{"formula": "Rb2NaCmF6", "sg": "I4/m", "xc": "r2SCAN", "sizes of spin moments (with spin-orbit coupling, Cm) [μB]": 6.17, "net spin moment (with spin-orbit coupling) [μB per formula unit]": 6.83}
{"formula": "UNiGa5", "sg": "P4/mmm, No. 123", "xc": "r2SCAN", "sizes of spin moments (with spin-orbit coupling, U) [μB]": 1.99}
{"formula": "LiAgUBr6", "sg": "Pnn2, No. 34", "xc": "r2SCAN+U", "sizes of spin moments (with spin-orbit coupling, U) [μB]": 1.85, "net spin moment (with spin-orbit coupling) [μB per formula unit]": 1.90}
{"formula": "ZrCoIrZn", "sg": "F-43m, No. 216", "xc": "r2SCAN", "sizes of spin moments (with spin-orbit coupling, Co) [μB]": 1.35}
{"formula": "KNa2NpO4", "sg": "Fmmm, No. 69", "xc": "r2SCAN+U", "sizes of spin moments (with spin-orbit coupling, Np) [μB]": 1.59}
{"formula": "Rb2UTe4", "sg": "I4/mmm, No. 139", "xc": "r2SCAN+rVV10", "sizes of spin moments (with spin-orbit coupling, U) [μB]": 1.16, "sizes of spin moments (with spin-orbit coupling, Te) [μB]": 0.18}
{"formula": "Ca2FeReO6", "sg": "P21/c", "xc": "r2SCAN+U", "sizes of spin moments (with spin-orbit coupling, Fe) [μB]": 3.44, "sizes of spin moments (with spin-orbit coupling, Re) [μB]": 0.42, "net spin moment (with spin-orbit coupling) [μB per formula unit]": 3.03}
{"formula": "Pu2BrF4", "sg": "R-3m", "xc": "r2SCAN+U", "sizes of spin moments (with spin-orbit coupling, Pu) [μB]": 4.69, "net spin moment (with spin-orbit coupling) [μB per formula unit]": 10.71}
{"formula": "Rb2VI2Cl4", "sg": "I4/mmm, No. 139", "xc": "r2SCAN+U+rVV10", "sizes of spin moments (with spin-orbit coupling, V) [μB]": 1.03, "net spin moment (with spin-orbit coupling) [μB per formula unit]": 1.01}
{"formula": "Tl3Ce3SnS8", "sg": "R-3m, No. 166", "xc": "r2SCAN+rVV10", "sizes of spin moments (with spin-orbit coupling, Ce) [μB]": 0.83, "net spin moment (with spin-orbit coupling) [μB per formula unit]": 0.83}
{"formula": "Ba3CdPu2O9", "sg": "P321", "xc": "r2SCAN+U", "sizes of spin moments (with spin-orbit coupling, Pu) [μB]": 2.55}
{"formula": "Ce2Sn5", "sg": "Cmmm, No. 65", "xc": "r2SCAN", "sizes of spin moments (with spin-orbit coupling, Ce) [μB]": 0.94}